- Ca3MgSn12 [P4/mmm]: DFT (r2SCAN) unscreened plasma energy of free electrons 4.90 eV, lowest plasmon 13.15 eV, plasmonic quality −ε1/ε2 at 633 nm 1.8, sunlight absorbed by an opaque piece 16 %, daylight through a 10 nm film 18 %, width of hyperbolic range 0.00 eV
- YZnAl2 [Cmcm]: DFT (r2SCAN) unscreened plasma energy of free electrons 4.04 eV, least unscreened plasma energy over polarisations 3.85 eV, lowest plasmon 14.17 eV, sunlight absorbed by an opaque piece 41 %, daylight through a 10 nm film 20 %, width of hyperbolic range 0.00 eV
- Y4SnTe3 [Cmmm]: r2SCAN+rVV10 unscreened plasma energy of free electrons 4.18 eV, least unscreened plasma energy over polarisations 4.08 eV, lowest plasmon 15.57 eV, sunlight absorbed by an opaque piece 59 %, daylight through a 10 nm film 46 %, width of hyperbolic range 0.00 eV
- Rh2PdIn3 [P-3m1]: DFT (r2SCAN) unscreened plasma energy of free electrons 4.81 eV, least unscreened plasma energy over polarisations 4.48 eV, lowest plasmon 12.09 eV, plasmonic quality −ε1/ε2 at 633 nm 0.15, sunlight absorbed by an opaque piece 41 %, daylight through a 10 nm film 42 %
- Mo3Ni [Cmmm]: DFT (r2SCAN) unscreened plasma energy of free electrons 6.70 eV, least unscreened plasma energy over polarisations 5.85 eV, lowest plasmon 11.16 eV, plasmonic quality −ε1/ε2 at 633 nm 0.04, sunlight absorbed by an opaque piece 33 %, daylight through a 10 nm film 13 %
- Sc3Hf2Zn3 [Immm]: DFT (r2SCAN) unscreened plasma energy of free electrons 3.08 eV, least unscreened plasma energy over polarisations 2.17 eV, lowest plasmon 14.46 eV, sunlight absorbed by an opaque piece 45 %, daylight through a 10 nm film 25 %, width of hyperbolic range 0.00 eV
- Ta3Mo3N4 [P4mm]: DFT (r2SCAN) unscreened plasma energy of free electrons 4.95 eV, least unscreened plasma energy over polarisations 1.25 eV, lowest plasmon 15.56 eV, sunlight absorbed by an opaque piece 43 %, daylight through a 10 nm film 25 %, width of hyperbolic range 0.16 eV
- CaMg2Ag [P4/nmm]: DFT (r2SCAN) unscreened plasma energy of free electrons 5.70 eV, lowest plasmon 9.38 eV, plasmonic quality −ε1/ε2 at 633 nm 1.8, sunlight absorbed by an opaque piece 17 %, daylight through a 10 nm film 39 %, width of hyperbolic range 0.00 eV
- MnZn [P4/nmm]: DFT (r2SCAN) unscreened plasma energy of free electrons 5.53 eV, least unscreened plasma energy over polarisations 5.33 eV, lowest plasmon 13.51 eV, plasmonic quality −ε1/ε2 at 633 nm 0.08, sunlight absorbed by an opaque piece 41 %, daylight through a 10 nm film 30 %
- La3Cu7Si4 [C2/m]: DFT (r2SCAN) unscreened plasma energy of free electrons 2.68 eV, least unscreened plasma energy over polarisations 1.97 eV, lowest plasmon 14.37 eV, sunlight absorbed by an opaque piece 45 %, daylight through a 10 nm film 25 %, width of hyperbolic range 0.00 eV
- La2MgRh3Sn4 [P-4m2]: DFT (r2SCAN) unscreened plasma energy of free electrons 3.77 eV, least unscreened plasma energy over polarisations 2.20 eV, lowest plasmon 13.39 eV, plasmonic quality −ε1/ε2 at 633 nm 0.07, sunlight absorbed by an opaque piece 44 %, daylight through a 10 nm film 35 %
- Ca4PtAg3 [Pm]: DFT (r2SCAN) unscreened plasma energy of free electrons 4.10 eV, least unscreened plasma energy over polarisations 3.64 eV, lowest plasmon 8.96 eV, plasmonic quality −ε1/ε2 at 633 nm 0.60, sunlight absorbed by an opaque piece 36 %, daylight through a 10 nm film 41 %
- MgSc2S3 [Pnma]: DFT (r2SCAN) unscreened plasma energy of free electrons 4.04 eV, least unscreened plasma energy over polarisations 2.74 eV, lowest plasmon 2.30 eV, width of clear window above plasmon 1.61 eV, plasmonic quality −ε1/ε2 at 633 nm 0.97, sunlight absorbed by an opaque piece 46 %
- ScCo2NiC [P4/mmm]: DFT (r2SCAN) unscreened plasma energy of free electrons 3.19 eV, least unscreened plasma energy over polarisations 3.02 eV, lowest plasmon 15.87 eV, sunlight absorbed by an opaque piece 53 %, daylight through a 10 nm film 27 %, width of hyperbolic range 0.00 eV
- Nb5Ru6In [P2/m]: DFT (r2SCAN) unscreened plasma energy of free electrons 3.06 eV, least unscreened plasma energy over polarisations 2.48 eV, lowest plasmon 23.20 eV, sunlight absorbed by an opaque piece 40 %, daylight through a 10 nm film 12 %, width of hyperbolic range 0.00 eV
- Sc2ZrGaC [P4/mmm]: DFT (r2SCAN) unscreened plasma energy of free electrons 3.18 eV, least unscreened plasma energy over polarisations 2.90 eV, lowest plasmon 0.81 eV, width of clear window above plasmon 0.23 eV, sunlight absorbed by an opaque piece 53 %, daylight through a 10 nm film 18 %
- Mg6InSn [P4/mmm]: DFT (r2SCAN) unscreened plasma energy of free electrons 7.04 eV, least unscreened plasma energy over polarisations 6.82 eV, lowest plasmon 11.91 eV, plasmonic quality −ε1/ε2 at 633 nm 0.81, sunlight absorbed by an opaque piece 23 %, daylight through a 10 nm film 14 %
- anti-ThCr2Si2-type La2BiO2: DFT (r2SCAN) unscreened plasma energy of free electrons 4.14 eV, least unscreened plasma energy over polarisations 0.16 eV, lowest plasmon 2.02 eV, width of clear window above plasmon 0.61 eV, sunlight absorbed by an opaque piece 52 %, daylight through a 10 nm film 92 %
- CaCoZnGa2 [P4/mmm]: DFT (r2SCAN) unscreened plasma energy of free electrons 3.49 eV, least unscreened plasma energy over polarisations 3.25 eV, lowest plasmon 12.98 eV, sunlight absorbed by an opaque piece 53 %, daylight through a 10 nm film 22 %, width of hyperbolic range 0.00 eV
- Sc6SbS5 [C2/m]: DFT (r2SCAN) unscreened plasma energy of free electrons 3.68 eV, least unscreened plasma energy over polarisations 3.11 eV, lowest plasmon 19.11 eV, plasmonic quality −ε1/ε2 at 633 nm 0.32, sunlight absorbed by an opaque piece 46 %, daylight through a 10 nm film 66 %
- Y2Ni5Zn12 [R-3m]: DFT (r2SCAN) unscreened plasma energy of free electrons 3.38 eV, least unscreened plasma energy over polarisations 3.09 eV, lowest plasmon 13.58 eV, plasmonic quality −ε1/ε2 at 633 nm 0.56, sunlight absorbed by an opaque piece 34 %, daylight through a 10 nm film 32 %
- CaLaSn2 [Amm2]: DFT (r2SCAN) unscreened plasma energy of free electrons 2.48 eV, least unscreened plasma energy over polarisations 1.53 eV, lowest plasmon 12.41 eV, sunlight absorbed by an opaque piece 54 %, daylight through a 10 nm film 31 %, width of hyperbolic range 0.00 eV
- Lu2Au [Pnma]: DFT (r2SCAN) unscreened plasma energy of free electrons 2.26 eV, least unscreened plasma energy over polarisations 1.81 eV, lowest plasmon 13.86 eV, sunlight absorbed by an opaque piece 47 %, daylight through a 10 nm film 27 %, width of hyperbolic range 0.00 eV
- Ca2PdCu3As4 [P-4m2]: DFT (r2SCAN) unscreened plasma energy of free electrons 4.27 eV, least unscreened plasma energy over polarisations 3.41 eV, lowest plasmon 15.06 eV, plasmonic quality −ε1/ε2 at 633 nm 0.15, sunlight absorbed by an opaque piece 42 %, daylight through a 10 nm film 50 %
- CaPd6Au5 [Immm]: DFT (r2SCAN) unscreened plasma energy of free electrons 4.58 eV, least unscreened plasma energy over polarisations 4.31 eV, plasmonic quality −ε1/ε2 at 633 nm 0.24, sunlight absorbed by an opaque piece 39 %, daylight through a 10 nm film 26 %, width of hyperbolic range 0.00 eV
- Ca3Pd2Ag7 [R-3m]: DFT (r2SCAN) unscreened plasma energy of free electrons 5.12 eV, least unscreened plasma energy over polarisations 5.06 eV, lowest plasmon 7.58 eV, plasmonic quality −ε1/ε2 at 633 nm 1.4, sunlight absorbed by an opaque piece 28 %, daylight through a 10 nm film 49 %
- ordered Hf0.5Ti0.5Ni [R-3m]: DFT (r2SCAN) unscreened plasma energy of free electrons 2.95 eV, least unscreened plasma energy over polarisations 2.65 eV, lowest plasmon 15.35 eV, sunlight absorbed by an opaque piece 44 %, daylight through a 10 nm film 24 %, width of hyperbolic range 0.00 eV
- LaPt4Au [F-43m]: DFT (r2SCAN) unscreened plasma energy of free electrons 4.93 eV, lowest plasmon 10.84 eV, sunlight absorbed by an opaque piece 42 %, daylight through a 10 nm film 22 %, mean interband ε2 from 800 to 2500 nm 30
- SrPtSi2 [R-3m]: DFT (r2SCAN) unscreened plasma energy of free electrons 4.60 eV, least unscreened plasma energy over polarisations 3.29 eV, lowest plasmon 15.39 eV, plasmonic quality −ε1/ε2 at 633 nm 0.04, sunlight absorbed by an opaque piece 52 %, daylight through a 10 nm film 44 %
- Ca4Ag2AuIn [R-3m]: DFT (r2SCAN) unscreened plasma energy of free electrons 3.58 eV, least unscreened plasma energy over polarisations 3.47 eV, lowest plasmon 10.56 eV, plasmonic quality −ε1/ε2 at 633 nm 1.5, sunlight absorbed by an opaque piece 30 %, daylight through a 10 nm film 61 %
- CuSbTe [P2_13]: DFT (r2SCAN) unscreened plasma energy of free electrons 2.61 eV, lowest plasmon 16.71 eV, sunlight absorbed by an opaque piece 37 %, daylight through a 10 nm film 16 %, mean interband ε2 from 800 to 2500 nm 51
- YbNi2Zn3 [P6/mmm]: DFT (r2SCAN) unscreened plasma energy of free electrons 4.94 eV, least unscreened plasma energy over polarisations 3.95 eV, lowest plasmon 12.59 eV, plasmonic quality −ε1/ε2 at 633 nm 0.42, sunlight absorbed by an opaque piece 34 %, daylight through a 10 nm film 32 %